Simulation summary

## monoclinic HfO<sub>2</sub> (P2<sub>1</sub>/c), complex of oxygen-site nitrogen and hafnium-site barium, most stable configuration of each charge state
r2SCAN results
remark: not checked against measurements
relaxation volume (charge -1, Fermi level at the valence band top): 19.8 Å³
relaxation volume (charge -1, Fermi level at the conduction band bottom): 18.9 Å³
slope of the formation energy with tensile biaxial strain in the (001) plane (charge -1, Fermi level at the valence band top): -333 meV/%
slope of the formation energy with tensile strain under uniaxial stress along [100] (charge -1, Fermi level at the valence band top): -97 meV/%

## HfSiO4 (I41/amd), Si on Hf's site next to a vacancy of O, in its lowest form at each charge
r2SCAN results
remark: not checked against measurements
relaxation volume (charge -1, Fermi level at the valence band top): -0.8 Å³
relaxation volume (charge -1, Fermi level at the conduction band bottom): -4.8 Å³

## ZnSe, zinc-site lead, most stable configuration of each charge state
HSE06 results
remark: not checked against measurements
relaxation volume (charge 0): 26.6 Å³
slope of the formation energy with tensile biaxial strain in the (001) plane (charge 0): -88 meV/%
slope of the formation energy with tensile strain under uniaxial stress along [110] (charge 0): -44 meV/%

## α-Al2O3 (R-3c), Mg on Al's site next to Mg on Al's site, in its lowest form at each charge
DD-r2SCAN results
remark: not checked against measurements
relaxation volume (charge -1, Fermi level at the valence band top): 9.7 Å³
relaxation volume (charge -1, Fermi level at the conduction band bottom): 1.7 Å³

## zinc-blende GaAs (F-43m), Mg on Ga's site next to a vacancy of As, in its lowest form at each charge
HSE06 results
relaxation volume (charge 0): -8.1 Å³
slope of the formation energy with tensile biaxial strain in the (001) plane (charge 0, minimum over orientations): 40 meV/%
slope of the formation energy with tensile biaxial strain in the (001) plane (charge 0, maximum over orientations): 45 meV/%
slope of the formation energy with tensile strain under uniaxial stress along [110] (charge 0, minimum over orientations): -8 meV/%
slope of the formation energy with tensile strain under uniaxial stress along [110] (charge 0, maximum over orientations): 53 meV/%

## hexagonal La2O3 (P-3m1), Y on La's site next to interstitial O, in its lowest form at each charge
HSE06 results
remark: not checked against measurements
relaxation volume (charge 0): 7.3 Å³
slope of the formation energy with tensile biaxial strain in the (001) plane (charge 0): -14 meV/%
slope of the formation energy with tensile strain under uniaxial stress along [100] (charge 0, minimum over orientations): -37 meV/%
slope of the formation energy with tensile strain under uniaxial stress along [100] (charge 0, maximum over orientations): 23 meV/%

## baddeleyite (ZrO<sub>2</sub>), complex of zirconium-site strontium and zirconium-site silicon, most stable configuration of each charge state
r2SCAN results
remark: not checked against measurements
relaxation volume (charge -2, Fermi level at the valence band top): 23.0 Å³
relaxation volume (charge -2, Fermi level at the conduction band bottom): 22.7 Å³
slope of the formation energy with tensile biaxial strain in the (001) plane (charge -2, Fermi level at the valence band top): -132 meV/%
slope of the formation energy with tensile strain under uniaxial stress along [100] (charge -2, Fermi level at the valence band top): -158 meV/%

## AlN, complex of aluminum-site titanium and nitrogen-site oxygen, most stable configuration of each charge state
r2SCAN results
remark: not checked against measurements
relaxation volume (charge 0): 5.2 Å³
slope of the formation energy with tensile biaxial strain in the (001) plane (charge 0): -184 meV/%
slope of the formation energy with tensile strain under uniaxial stress along [100] (charge 0, minimum over orientations): -76 meV/%
slope of the formation energy with tensile strain under uniaxial stress along [100] (charge 0, maximum over orientations): -45 meV/%

## ZnO, complex of zinc-site tin and zinc-site copper, most stable configuration of each charge state
HSE06 results
remark: not checked against measurements
relaxation volume (charge +1, Fermi level at the valence band top): 12.5 Å³
relaxation volume (charge +1, Fermi level at the conduction band bottom): 15.1 Å³
slope of the formation energy with tensile biaxial strain in the (001) plane (charge +1, Fermi level at the valence band top): -216 meV/%
slope of the formation energy with tensile strain under uniaxial stress along [100] (charge +1, Fermi level at the valence band top, minimum over orientations): -74 meV/%
slope of the formation energy with tensile strain under uniaxial stress along [100] (charge +1, Fermi level at the valence band top, maximum over orientations): -54 meV/%

## diamond cubic Si (Fd-3m), Au on Si's site next to interstitial O, in its lowest form at each charge
HSE06 results
relaxation volume (charge -1, Fermi level at the valence band top): 13.1 Å³
relaxation volume (charge -1, Fermi level at the conduction band bottom): 16.0 Å³
slope of the formation energy with tensile biaxial strain in the (001) plane (charge -1, Fermi level at the valence band top, minimum over orientations): -141 meV/%
slope of the formation energy with tensile biaxial strain in the (001) plane (charge -1, Fermi level at the valence band top, maximum over orientations): -22 meV/%
slope of the formation energy with tensile strain under uniaxial stress along [110] (charge -1, Fermi level at the valence band top, minimum over orientations): -130 meV/%
slope of the formation energy with tensile strain under uniaxial stress along [110] (charge -1, Fermi level at the valence band top, maximum over orientations): 35 meV/%

## zinc-blende GaP (F-43m), Ta on Ga's site, in its lowest form at each charge
r2SCAN results
remark: not checked against measurements
relaxation volume (charge +1, Fermi level at the valence band top): 8.6 Å³
relaxation volume (charge +1, Fermi level at the conduction band bottom): 5.5 Å³
slope of the formation energy with tensile biaxial strain in the (001) plane (charge +1, Fermi level at the valence band top, minimum over orientations): -61 meV/%
slope of the formation energy with tensile biaxial strain in the (001) plane (charge +1, Fermi level at the valence band top, maximum over orientations): -40 meV/%
slope of the formation energy with tensile strain under uniaxial stress along [110] (charge +1, Fermi level at the valence band top, minimum over orientations): -30 meV/%
slope of the formation energy with tensile strain under uniaxial stress along [110] (charge +1, Fermi level at the valence band top, maximum over orientations): -20 meV/%

## GaN, complex of gallium-site manganese and nitrogen-site arsenic, most stable configuration of each charge state
r2SCAN results
remark: not checked against measurements
relaxation volume (charge -1, Fermi level at the valence band top): 19.9 Å³
relaxation volume (charge -1, Fermi level at the conduction band bottom): 14.2 Å³
slope of the formation energy with tensile biaxial strain in the (001) plane (charge -1, Fermi level at the valence band top): -376 meV/%
slope of the formation energy with tensile strain under uniaxial stress along [100] (charge -1, Fermi level at the valence band top): -127 meV/%

## ScAl<sub>2</sub> (Fd-3m), additional atom of scandium, kick-out configuration on an Al site
r2SCAN results
relaxation volume (192-site supercell): 35.6 Å³
distance from the defect atom to the nearest Al atom: 2.76 Å

## rutile GeO2 (P42/mnm), Cr on Ge's site, in its lowest form at each charge
DD-r2SCAN results
remark: not checked against measurements
relaxation volume (charge 0): 0.4 Å³

## diamond-cubic Ge (Fd-3m), As on Ge's site next to As on Ge's site, in its lowest form at each charge
DD-r2SCAN results
remark: the pair may not be bound
relaxation volume (charge +2, Fermi level at the valence band top): 6.9 Å³
relaxation volume (charge +2, Fermi level at the conduction band bottom): 22.4 Å³
slope of the formation energy with tensile biaxial strain in the (001) plane (charge +2, Fermi level at the valence band top): -41 meV/%
slope of the formation energy with tensile strain under uniaxial stress along [110] (charge +2, Fermi level at the valence band top): -20 meV/%

## wurtzite BeO (P63mc), B on Be's site next to Li on Be's site, in its lowest form at each charge
HSEsol results
remark: not checked against measurements
relaxation volume (charge +1, Fermi level at the valence band top): 2.6 Å³
relaxation volume (charge +1, Fermi level at the conduction band bottom): 10.6 Å³
slope of the formation energy with tensile biaxial strain in the (001) plane (charge +1, Fermi level at the valence band top): -8 meV/%
slope of the formation energy with tensile strain under uniaxial stress along [100] (charge +1, Fermi level at the valence band top, minimum over orientations): -19 meV/%
slope of the formation energy with tensile strain under uniaxial stress along [100] (charge +1, Fermi level at the valence band top, maximum over orientations): 23 meV/%